- ScPdAg$_2$ (space group I4/mmm), (001) surface plane: DFT (r2SCAN) surface energy 1.4 J/m2
- Zn$_2$Sn$_2$SbP$_3$ (space group C2): hybrid DFT (HSE06) calculated least direct gap 1.02 eV, calculated band gap with spin-orbit coupling 0.96 eV
- Ba$_7$La$_{16}$Cu$_4$Pt$_4$VO$_{40}$ (space group P1): hybrid DFT (HSE06) (remark: the magnetic order is undecided) largest atomic moment 1.46 μB, magnetisation 0.01 T
- MgPtSi (space group Pnma), (010) surface plane: RPA, on RPBE's structures adsorption energy of H in the RPA -0.35 eV, adsorption energy of CO in the RPA -0.54 eV, adsorption energy of H less that of CO in the RPA 0.19 eV
- Cd$_2$Si$_2$SbAs$_3$ (space group C2): derived from HSE06, and from the study of doping limits (r²SCAN+rVV10, against HSE06's band edges) span between the two doping limits 1.43 eV
- CeNiGe (space group P63/mmc), (0001) surface: DFT (r2SCAN) surface energy 1.4 J/m2
- Ti3NbSn2C2 (space group P3m1): r²SCAN+rVV10 density 6.92 g/cm³, energy above competing phases -1 meV/atom, cohesive energy 6.24 eV/atom, states at Fermi level 0.48 per eV per atom
- SrRuB (space group P4/nmm): r²SCAN+rVV10 volume 24 Å³/atom